Simulation summary

Formula; Symmetry; System; Method; Remark; Result; lab value
h-boron nitride; -; -; GFN1-xTB (tight binding); doubtful; hole mass (harmonic mean over directions) 1.250 m_e; -
InB7N8; Imm2; -; DFT-LDA; doubtful: it includes the strain energy of another functional's geometry; energy of formation -0.74 eV/atom; -
gray As; R-3m; -; GGA-PBE; without LO-TO splitting; top optical phonon 243 cm-1; highest zone-centre phonon = 257 cm⁻¹ (A1g mode, crystalline arsenic, Raman)
ScPb2TaS6; Fm-3m; -; GGA-PBE; -; "density 5.860 g/cm³; mean distance to the nearest neighbour 2.632 Å; lattice constant a 9.809 Å; mean distance from the S site to its 2 nearest neighbours 2.452 Å"; -
TiVGe4; F222; -; PET-OMAD-S (machine-learned potential); -; energy of formation -0.38 eV/atom; -
HfTiSn2O8; P3m1; +1.5% uniaxial strain along [0001], other dimensions held; GGA-PBE; doubtful; mean electron mass 2.48 m_e; -
InGaTe3; P63/mmc, hexagonal; -; r²SCAN; -; bulk modulus 45 GPa; -
CSiO4; F-43m, cubic; -; SevenNet-0+D3(BJ) (machine-learned potential); -; "shear modulus (Hill average) 66.26 GPa; Young's modulus (Hill average) 178.8 GPa; elastic constant C11 248.8 GPa; elastic constant C12 172.2 GPa; elastic constant C44 95.61 GPa; Poisson's ratio (Hill average) 0.349"; -
Zr2Au; I4/mmm, tetragonal; -; r²SCAN; -; lowest optical phonon at the zone centre (negative if imaginary) 86.21 cm⁻¹; -
CrPtO2; C2/m, monoclinic; (010) plane strained biaxially by -2%; GGA-PBEsol; -; "energy relative to the unstrained cell 13.35 meV/atom; mean in-plane stress, positive in tension -9.948 GPa"; -
RuNi3; Pmmn; -; LDA (VWN); -; density of states within about 0.2 eV of the Fermi level 1.786 states/eV per atom; -
Co2Cu3; R-3m, rhombohedral; -; MACE-MPA-0 (machine-learned potential); without LO-TO splitting; top optical phonon 235 cm-1; -
CoCdSb2S2; Pm, monoclinic; -; GGA-PBEsol; -; density of states within about 0.2 eV of the Fermi level 0.240 states/eV per atom; -
SbTe4; P4/mcc, tetragonal; (001) plane strained biaxially by -1.5%; GGA-PBE; -; "lattice constant a 6.376 Å; lattice constant c 8.152 Å; density 6.335 g/cm³; mean distance to the nearest neighbour 2.950 Å; shortest distance from Te to its first shell of neighbours 2.880 Å; longest distance from Te to its first shell of neighbours 2.880 Å"; -
Hf2MoN3; P-3m1, trigonal; -; PET-MAD-S 1.6 (machine-learned potential); -; bulk modulus 243 GPa; -
Sb2AlAs3; P3m1, trigonal; -; RPBE; doubtful: it relaxed to a cell whose proportions differ from the given one's by over 8%; volume 38.1 Å³/atom; -
Al2S3 (aluminum sulfide); R-3c, rhombohedral; ε_biax = +3% in the (0001) plane, all other strains zero; PET-MAD-S 1.6 (machine-learned potential); -; "energy relative to the unstrained cell 23.57 meV/atom; mean in-plane stress, positive in tension 6.794 GPa"; -
InGaS2; I222, orthorhombic; -; r²SCAN; -; calculated band gap 0.35 eV; -
Cs2LiSbI6; Fm-3m, cubic; (001) plane strained biaxially by +0.75%; GGA-PBEsol; -; mean electron mass 0.33 m_e; -
MgScGaO4; Imma, orthorhombic; -; DFT-LDA; doubtful; hole mass (harmonic mean over directions) 1.155 m_e; -
MgZn2S2Se; P3m1, trigonal; -; HSE06@PBE; -; calculated band gap 2.63 eV; -
AsNbO4; P-1, triclinic; -; r²SCAN; without LO-TO splitting; top optical phonon 928 cm-1; -
LiCaCrF6; P-31c, trigonal; -; HSE; -; largest spin moment on one atom 2.876 μB; -
YScO3 (yttrium scandate); P2/m, monoclinic; (001) plane strained biaxially by -0.5%; DFT-LDA; -; calculated smallest direct gap 3.890 eV; -